Relaxed structures from a DFT study of EtSH adsorbed on bare Cu(110)

They can include metastable forms and reference structures, such as a clean host or a free molecule. Learned potentials proposed many of the starting structures, and made any amorphous part.

A slab (C2Cu72H6S), relaxed in r2SCAN+rVV10 with the first 24 atoms held:
81
Lattice="10.07 0 0 0 10.6809 0 0 0 27" pbc="T T F"
Cu 1.259 1.78 5
Cu 3.776 1.78 5
Cu 6.294 1.78 5
Cu 8.811 1.78 5
Cu 1.259 5.34 5
Cu 3.776 5.34 5
Cu 6.294 5.34 5
Cu 8.811 5.34 5
Cu 1.259 8.901 5
Cu 3.776 8.901 5
Cu 6.294 8.901 5
Cu 8.811 8.901 5
Cu 0 0 6.259
Cu 2.518 0 6.259
Cu 5.035 0 6.259
Cu 7.553 0 6.259
Cu 0 3.56 6.259
Cu 2.518 3.56 6.259
Cu 5.035 3.56 6.259
Cu 7.553 3.56 6.259
Cu 0 7.121 6.259
Cu 2.518 7.121 6.259
Cu 5.035 7.121 6.259
Cu 7.553 7.121 6.259
Cu 1.258 1.776 7.507
Cu 3.776 1.779 7.511
Cu 6.294 1.778 7.503
Cu 8.812 1.776 7.502
Cu 1.26 5.341 7.506
Cu 3.776 5.341 7.508
Cu 6.293 5.341 7.505
Cu 8.812 5.34 7.505
Cu 1.258 8.905 7.508
Cu 3.776 8.901 7.512
Cu 6.294 8.903 7.505
Cu 8.812 8.906 7.502
Cu 2.519 -0.001 8.76
Cu 5.035 -0.001 8.758
Cu 7.551 0.001 8.788
Cu 10.069 0 8.794
Cu 0.005 3.564 8.751
Cu 2.517 3.563 8.756
Cu 5.034 3.564 8.754
Cu 7.55 3.563 8.751
Cu 0.003 7.118 8.751
Cu 2.517 7.12 8.758
Cu 5.035 7.118 8.756
Cu 7.551 7.118 8.751
Cu 8.814 1.791 10.037
Cu 8.813 8.893 10.039
Cu 1.261 1.781 10.062
Cu 3.775 1.791 10.058
Cu 6.29 1.785 10.053
Cu 1.261 5.34 10.064
Cu 3.776 5.341 10.068
Cu 6.291 5.338 10.062
Cu 8.813 5.337 10.06
Cu 1.26 8.901 10.066
Cu 3.777 8.891 10.063
Cu 6.293 8.899 10.062
Cu 2.536 0.001 11.191
Cu 5.018 0.004 11.186
Cu 7.511 0.012 11.243
Cu 0 3.558 11.192
Cu 2.516 3.561 11.2
Cu 5.037 3.561 11.199
Cu 7.553 3.559 11.19
Cu 2.515 7.119 11.202
Cu 5.039 7.118 11.2
Cu 7.554 7.114 11.186
Cu 10.068 7.118 11.189
Cu 0.044 0.006 11.259
S 8.762 10.605 13.098
H 8.808 8.33 13.579
H 6.389 8.93 13.735
H 8.574 0.926 13.987
C 8.479 9.171 14.199
C 7.031 9.033 14.614
H 9.166 9.271 15.039
H 6.909 8.141 15.232
H 6.692 9.897 15.189

A slab (C2Cu72H6S), relaxed in r2SCAN+rVV10 with the first 24 atoms held:
81
Lattice="10.07 0 0 0 10.6809 0 0 0 27" pbc="T T F"
Cu 1.259 1.78 5
Cu 3.776 1.78 5
Cu 6.294 1.78 5
Cu 8.811 1.78 5
Cu 1.259 5.34 5
Cu 3.776 5.34 5
Cu 6.294 5.34 5
Cu 8.811 5.34 5
Cu 1.259 8.901 5
Cu 3.776 8.901 5
Cu 6.294 8.901 5
Cu 8.811 8.901 5
Cu 0 0 6.259
Cu 2.518 0 6.259
Cu 5.035 0 6.259
Cu 7.553 0 6.259
Cu 0 3.56 6.259
Cu 2.518 3.56 6.259
Cu 5.035 3.56 6.259
Cu 7.553 3.56 6.259
Cu 0 7.121 6.259
Cu 2.518 7.121 6.259
Cu 5.035 7.121 6.259
Cu 7.553 7.121 6.259
Cu 1.259 1.779 7.511
Cu 3.776 1.779 7.511
Cu 6.297 1.778 7.503
Cu 8.809 1.776 7.505
Cu 1.26 5.34 7.509
Cu 3.775 5.34 7.507
Cu 6.292 5.34 7.507
Cu 8.813 5.34 7.507
Cu 1.259 8.902 7.51
Cu 3.776 8.903 7.511
Cu 6.296 8.903 7.501
Cu 8.81 8.904 7.503
Cu 2.517 0.001 8.761
Cu 5.04 0.001 8.756
Cu 10.068 0.001 8.759
Cu 0 3.56 8.756
Cu 2.517 3.561 8.759
Cu 5.033 3.562 8.755
Cu 7.554 3.562 8.753
Cu 0.003 7.119 8.755
Cu 2.518 7.12 8.758
Cu 5.031 7.118 8.754
Cu 7.553 7.118 8.753
Cu 7.552 10.679 8.807
Cu 6.289 8.892 10.045
Cu 8.813 8.897 10.049
Cu 1.261 1.786 10.066
Cu 3.774 1.787 10.068
Cu 6.294 1.785 10.05
Cu 8.809 1.777 10.062
Cu 1.26 5.341 10.066
Cu 3.774 5.34 10.066
Cu 6.289 5.344 10.061
Cu 8.814 5.344 10.061
Cu 1.263 8.895 10.063
Cu 3.773 8.895 10.066
Cu 2.521 0 11.206
Cu 5.014 0.001 11.173
Cu 2.516 3.564 11.205
Cu 5.037 3.561 11.198
Cu 7.549 3.573 11.186
Cu 10.066 3.565 11.193
Cu -0.001 7.122 11.197
Cu 2.517 7.118 11.204
Cu 5.034 7.121 11.198
Cu 7.551 7.119 11.191
Cu 0.019 10.676 11.18
Cu 7.551 10.665 11.275
H 9.526 1.721 13.396
H 7.073 2.299 13.4
S 7.238 10.585 13.518
H 5.885 10.578 13.586
C 7.499 1.61 14.139
C 8.981 1.849 14.337
H 9.144 2.875 14.673
H 9.403 1.168 15.077
H 6.944 1.697 15.074

A slab (C2Cu72H6S), relaxed in r2SCAN+rVV10 with the first 24 atoms held:
81
Lattice="10.07 0 0 0 10.6809 0 0 0 27" pbc="T T F"
Cu 1.259 1.78 5
Cu 3.776 1.78 5
Cu 6.294 1.78 5
Cu 8.811 1.78 5
Cu 1.259 5.34 5
Cu 3.776 5.34 5
Cu 6.294 5.34 5
Cu 8.811 5.34 5
Cu 1.259 8.901 5
Cu 3.776 8.901 5
Cu 6.294 8.901 5
Cu 8.811 8.901 5
Cu 0 0 6.259
Cu 2.518 0 6.259
Cu 5.035 0 6.259
Cu 7.553 0 6.259
Cu 0 3.56 6.259
Cu 2.518 3.56 6.259
Cu 5.035 3.56 6.259
Cu 7.553 3.56 6.259
Cu 0 7.121 6.259
Cu 2.518 7.121 6.259
Cu 5.035 7.121 6.259
Cu 7.553 7.121 6.259
Cu 1.258 1.779 7.511
Cu 3.776 1.779 7.511
Cu 6.297 1.778 7.503
Cu 8.809 1.776 7.505
Cu 1.26 5.34 7.509
Cu 3.774 5.34 7.507
Cu 6.292 5.34 7.507
Cu 8.813 5.34 7.507
Cu 1.259 8.902 7.51
Cu 3.776 8.903 7.511
Cu 6.296 8.903 7.501
Cu 8.81 8.904 7.503
Cu 2.517 0.001 8.761
Cu 5.04 0.001 8.756
Cu 10.068 0.001 8.759
Cu 0 3.56 8.756
Cu 2.517 3.56 8.76
Cu 5.032 3.562 8.755
Cu 7.554 3.562 8.753
Cu 0.003 7.119 8.755
Cu 2.518 7.12 8.758
Cu 5.03 7.118 8.754
Cu 7.553 7.118 8.753
Cu 7.552 10.679 8.806
Cu 6.293 1.786 10.05
Cu 6.288 8.892 10.044
Cu 8.813 8.897 10.05
Cu 1.261 1.785 10.067
Cu 3.774 1.787 10.069
Cu 8.808 1.777 10.062
Cu 1.26 5.342 10.066
Cu 3.773 5.34 10.066
Cu 6.288 5.344 10.06
Cu 8.814 5.345 10.061
Cu 1.263 8.896 10.063
Cu 3.772 8.895 10.066
Cu 2.521 0 11.207
Cu 5.014 0.001 11.174
Cu 2.516 3.564 11.205
Cu 5.036 3.562 11.197
Cu 7.549 3.573 11.185
Cu 10.066 3.565 11.194
Cu 2.517 7.118 11.204
Cu 5.034 7.121 11.198
Cu 7.551 7.119 11.191
Cu 10.069 7.123 11.197
Cu 0.018 10.676 11.181
Cu 7.55 10.665 11.275
H 9.44 1.784 13.412
H 6.969 2.287 13.394
S 7.209 10.579 13.514
H 5.855 10.531 13.563
C 7.41 1.611 14.137
C 8.883 1.896 14.348
H 9.011 2.926 14.686
H 9.319 1.228 15.093
H 6.845 1.68 15.067

A slab (C2Cu72H6S), relaxed in rev-vdW-DF2 with the first 24 atoms held:
81
Lattice="10.204 0 0 0 10.8229 0 0 0 27.3591" pbc="T T F"
Cu 1.276 1.804 5.066
Cu 3.826 1.804 5.066
Cu 6.378 1.804 5.066
Cu 8.928 1.804 5.066
Cu 1.276 5.411 5.066
Cu 3.826 5.411 5.066
Cu 6.378 5.411 5.066
Cu 8.928 5.411 5.066
Cu 1.276 9.019 5.066
Cu 3.826 9.019 5.066
Cu 6.378 9.019 5.066
Cu 8.928 9.019 5.066
Cu 0 0 6.342
Cu 2.551 0 6.342
Cu 5.102 0 6.342
Cu 7.653 0 6.342
Cu 0 3.607 6.342
Cu 2.551 3.607 6.342
Cu 5.102 3.607 6.342
Cu 7.653 3.607 6.342
Cu 0 7.216 6.342
Cu 2.551 7.216 6.342
Cu 5.102 7.216 6.342
Cu 7.653 7.216 6.342
Cu 1.275 1.8 7.608
Cu 3.827 1.803 7.612
Cu 6.378 1.801 7.604
Cu 8.929 1.799 7.602
Cu 1.278 5.412 7.606
Cu 3.826 5.412 7.609
Cu 6.376 5.412 7.606
Cu 8.93 5.411 7.607
Cu 1.275 9.023 7.609
Cu 3.827 9.019 7.613
Cu 6.378 9.022 7.606
Cu 8.929 9.024 7.603
Cu 2.553 -0.001 8.872
Cu 5.102 -0.001 8.87
Cu 7.652 0.001 8.903
Cu 10.202 0 8.906
Cu 0.005 3.611 8.865
Cu 2.551 3.61 8.87
Cu 5.101 3.612 8.869
Cu 7.651 3.611 8.864
Cu 0.004 7.212 8.865
Cu 2.551 7.214 8.872
Cu 5.102 7.212 8.87
Cu 7.651 7.212 8.863
Cu 1.279 1.806 10.193
Cu 3.825 1.815 10.19
Cu 6.373 1.809 10.184
Cu 8.932 1.812 10.168
Cu 1.278 5.411 10.196
Cu 3.826 5.412 10.2
Cu 6.375 5.409 10.193
Cu 8.93 5.407 10.191
Cu 1.278 9.018 10.197
Cu 3.827 9.007 10.194
Cu 6.376 9.017 10.193
Cu 8.93 9.012 10.171
Cu 2.572 0.001 11.34
Cu 5.082 0.003 11.333
Cu -0.001 3.604 11.342
Cu 5.104 3.608 11.349
Cu 7.654 3.604 11.339
Cu 5.107 7.212 11.35
Cu 7.655 7.209 11.333
Cu 10.202 7.214 11.339
Cu 0.051 0.005 11.397
Cu 7.605 0.011 11.385
Cu 2.55 3.609 11.35
Cu 2.549 7.213 11.352
S 8.872 10.761 13.265
H 8.867 8.476 13.769
H 6.456 9.153 13.996
H 8.668 0.962 14.146
C 8.577 9.336 14.395
C 7.135 9.241 14.857
H 9.297 9.425 15.22
H 6.838 10.121 15.445
H 7.008 8.348 15.488

A slab (C2Cu72H6S), relaxed in vdW-DF2 with the first 24 atoms held:
81
Lattice="10.6168 0 0 0 11.2608 0 0 0 28.4661" pbc="T T F"
Cu 1.327 1.877 5.271
Cu 3.981 1.877 5.271
Cu 6.636 1.877 5.271
Cu 9.289 1.877 5.271
Cu 1.327 5.63 5.271
Cu 3.981 5.63 5.271
Cu 6.636 5.63 5.271
Cu 9.289 5.63 5.271
Cu 1.327 9.384 5.271
Cu 3.981 9.384 5.271
Cu 6.636 9.384 5.271
Cu 9.289 9.384 5.271
Cu 0 0 6.599
Cu 2.655 0 6.599
Cu 5.308 0 6.599
Cu 7.963 0 6.599
Cu 0 3.753 6.599
Cu 2.655 3.753 6.599
Cu 5.308 3.753 6.599
Cu 7.963 3.753 6.599
Cu 0 7.508 6.599
Cu 2.655 7.508 6.599
Cu 5.308 7.508 6.599
Cu 7.963 7.508 6.599
Cu 1.327 1.877 7.924
Cu 3.981 1.878 7.924
Cu 6.641 1.873 7.92
Cu 9.285 1.872 7.92
Cu 1.327 5.631 7.923
Cu 3.981 5.631 7.923
Cu 6.635 5.631 7.923
Cu 9.292 5.631 7.924
Cu 1.327 9.384 7.926
Cu 3.981 9.384 7.924
Cu 6.641 9.388 7.92
Cu 9.285 9.389 7.923
Cu 2.654 0 9.217
Cu 5.312 0 9.207
Cu 10.612 -0.001 9.212
Cu 0.001 3.756 9.219
Cu 2.653 3.759 9.22
Cu 5.308 3.756 9.217
Cu 7.964 3.756 9.217
Cu 0 7.507 9.221
Cu 2.654 7.503 9.222
Cu 5.309 7.506 9.216
Cu 7.964 7.506 9.217
Cu 7.962 0.001 9.299
Cu 1.334 1.893 10.618
Cu 3.973 1.896 10.618
Cu 6.636 1.878 10.616
Cu 9.292 1.872 10.617
Cu 1.324 5.631 10.632
Cu 3.982 5.627 10.628
Cu 6.637 5.627 10.625
Cu 9.293 5.63 10.628
Cu 1.335 9.368 10.623
Cu 3.977 9.368 10.62
Cu 6.636 9.388 10.62
Cu 9.288 9.392 10.628
Cu 0.051 -0.001 11.744
Cu 5.267 0.009 11.736
Cu 2.658 0.002 11.782
Cu 2.654 3.762 11.796
Cu 5.313 3.752 11.789
Cu 7.964 3.752 11.782
Cu 10.613 3.75 11.789
Cu 2.656 7.497 11.796
Cu 5.314 7.499 11.78
Cu 7.963 7.505 11.78
Cu 10.611 7.511 11.791
Cu 7.947 0.007 11.892
H 5.549 9.805 14.081
S 8.193 0.102 14.3
H 7.921 8.997 14.462
H 7.2 0.94 14.681
C 5.965 9.737 15.089
C 7.493 9.799 15.068
H 5.644 8.785 15.521
H 5.543 10.544 15.693
H 7.913 9.739 16.072
